First-principles data

surface reaction CH₂C(CH)O_ads → CH₂C(C)O_ads + H_ads on single-crystal Ru(0001) by optB88-vdW//rev-vdW-DF2 (remark: the same calculation in rev-vdW-DF2 missed its lab check) -> activation barrier from the adsorbed reactant 0.41 eV
the reaction cyclo[C(CCH)CCCHCH]* → CHCC(C)CHCHC* on Ir(211) by rev-vdW-DF2 (remark: this method missed its lab check) -> activation barrier from the adsorbed reactant 0.90 eV
the reaction Ru(C6H6)* → Ru(cyclo[CCHCHCHCHCH])* + H* on Ru/Si-terminated CsCl-type RuSi(110) by RPBE//rev-vdW-DF2 -> activation barrier from the adsorbed reactant 2.01 eV
CHNH₂(ads) → CNH₂(ads) + H(ads) on Si-terminated IrSi(011) (axes b < a < c) by rev-vdW-DF2 (remark: this method missed its lab check) -> activation barrier from the adsorbed reactant 1.19 eV
breakdown of CH₃CH(CH₃)NC(CH₃)NC(CH)CH₃ already adsorbed on Al/Ni-terminated NiAl(110) into CH₃CH(CH₃)NCCH₃* and CH₃C(CH)N* by r²SCAN+rVV10//rev-vdW-DF2 (remark: the same calculation in rev-vdW-DF2 missed its lab check) -> activation barrier from the adsorbed reactant 1.05 eV
CHCHCHCHCHCH* → CHCHCHCH* + C₂H₂* on Mo(110) by r²SCAN+rVV10//rev-vdW-DF2 (remark: the same calculation in rev-vdW-DF2 missed its lab check) -> activation barrier from the adsorbed reactant 0.52 eV
Rh(acac)3 → Rh(acac)2 + acac (reactant and products adsorbed on Rh(211)), acac: acetylacetonate by RPBE//rev-vdW-DF2 (remark: DFT didn't follow the whole path) -> activation barrier from the adsorbed reactant 2.02 eV, energy of the transition state relative to the gas-phase reactant 2.05 eV
SiCl₂_ads → SiCl_ads + Cl_ads on silicon-terminated TiSi₂(111) with the C54 structure by RPBE//rev-vdW-DF2 (remark: the saddle has no imaginary mode on a rigid slab; the surface itself rearranges) -> activation barrier from the adsorbed reactant 0.75 eV, energy of the transition state relative to the gas-phase reactant -0.51 eV
reaction CO* → C* + O* on Mo/Si-terminated tetragonal MoSi2(110) by r²SCAN+rVV10//rev-vdW-DF2 (remark: the same calculation in rev-vdW-DF2 missed its lab check; a much lower path may exist) -> activation barrier from the adsorbed reactant 1.69 eV, energy of the transition state relative to the gas-phase reactant -0.39 eV
reaction C2H6* → 2 CH3* on N-terminated ε-TaN(10-11) by rev-vdW-DF2 (remark: this method missed its lab check) -> activation barrier from the adsorbed reactant 1.77 eV, energy of the transition state relative to the gas-phase reactant 1.20 eV
SiHI(ads) → SiI(ads) + H(ads) on NiSi(010) (Ni/Si termination, b < a < c) by rev-vdW-DF2 (remark: this method missed its lab check) -> activation barrier from the adsorbed reactant 0.40 eV
surface reaction W(C₂H₅)Cl₄_ads → W(C₂H₄)Cl₄_ads + H_ads on single-crystal W(110) by optB88-vdW//rev-vdW-DF2 (remark: the same calculation in rev-vdW-DF2 missed its lab check) -> activation barrier from the adsorbed reactant 1.05 eV
reaction SiClCH₃* → CH₃* + SiCl* on Si-terminated MnP-type RhSi(011) (axes b < a < c) by rev-vdW-DF2 (remark: this method missed its lab check) -> activation barrier from the adsorbed reactant 0.96 eV
the reaction Ni(tmeda)* → Ni(CH3N(CH3)CH2CHN(CH3)CH3)* + H* on Ni-terminated δ-Ni2Si(100) (axes b < a < c), tmeda: tetramethylethylenediamine by optB88-vdW//rev-vdW-DF2 (remark: the same calculation in rev-vdW-DF2 missed its lab check; the barrier may be too low, as DFT didn't follow the whole path) -> activation barrier from the adsorbed reactant 1.25 eV
reaction SiN* → N* + Si* on Si-terminated NbSi₂(101̄2) by RPBE//rev-vdW-DF2 -> activation barrier from the adsorbed reactant 1.03 eV
Al–F bond scission in AlF* to give Al* and F* on Al-terminated Al₃Ti(110) by RPBE//rev-vdW-DF2 -> activation barrier from the adsorbed reactant 0.74 eV, energy of the transition state relative to the gas-phase reactant -0.91 eV